Simulation summary

monoclinic V16Se15Br [Cm, #8] was studied in r2SCAN, where its E_f equals -1.0 eV/atom.

Within r²SCANh, triclinic LiAg7Al8O16 [P1, #1] is found to have an E_f of -2.2 eV/atom.

Within r²SCAN+rVV10, orthorhombic Ag2SnTeS2 [Cmc21, #36] is found to have an E_f of -0.2 eV/atom.

orthorhombic Zr3WN6 [Iba2, #45] was studied in r2SCAN, where its E_f equals -1.4 eV/atom.

Within r2SCAN, tetragonal ordered FeGa0.25Al0.75 [I4/mmm, #139] is found to have an E_f of -0.2 eV/atom.

orthorhombic LiGe3Te4 [Cmmm, #65] was studied in r²SCAN+rVV10, where its E_f equals -0.2 eV/atom.

monoclinic Tb2Ag2GaAl3 [P2/m, #10] (treated as non-magnetic) was studied in r2SCAN, where its E_f equals -0.5 eV/atom.

tetragonal CuNiMnO4 [P4322, #95] was studied in r²SCAN+U, where its E_f equals -1.4 eV/atom.

Ba2Hf7O16 [R-3] was studied in r2SCAN, where its E_f equals -3.7 eV/atom.

Within HSE06+D3, chalcopyrite AgGaSe2 [I-42d, #122] is found to have an E_f of -0.5 eV/atom. Measurements on it find a formation enthalpy of -239.4 kJ/mol (298 K, EMF).

Within r²SCAN+rVV10, defect chalcopyrite CdAl2Te4 [I-4] is found to have an E_f of -0.6 eV/atom.

orthorhombic AgSbSe [Pnma, #62] was studied in r²SCANh, where its E_f equals -0.2 eV/atom.

Within r2SCAN, tetragonal Be2PbGeP4 [I-4, #82] is found to have an E_f of -0.2 eV/atom.

Within r2SCAN, orthorhombic Rh5Si3 [Pbam, #55] is found to have an E_f of -0.8 eV/atom.

Within r²SCAN+rVV10, hexagonal GeSb4Te7 is found to have an E_f of -0.1 eV/atom. As measured, GeSb4Te7 (P-3m1) has a formation enthalpy of -135.32 kJ/mol (layered tetradymite-like, 298 K, silver-saturated, extrapolated from 455-505 K, EMF of galvanic cells).

Within r²SCAN+rVV10, WSb3C8N8H20F24 [P1] is found to have an E_f of -1.3 eV/atom.